Computed values

compound  symmetry  functional  remark  E_form [eV per atom]
TiTaW2  P4mm  MACE-MPA-0 (machine-learned potential)  -  -0.02
Ti4Al2CN  P-3m1, #164  PBE  doubtful: it includes the strain energy of another functional's geometry  -0.97
NbMo2Pt  P42/mmc  r²SCAN+SOC  doubtful: it includes the strain energy of another functional's geometry  -0.22
CaMg2Sb2  P-3m1, #164  PBEsol  -  -0.72
Zr2CB  P-3m1, #164  PBEsol  -  -0.60
AlIn2P2As  I-4m2, #119  LDA  -  -0.32
BaLi5  P6/mmm, #191  PBE  -  -0.01
BaSrCd4As4  C2/m, #12  PBEsol  -  -0.62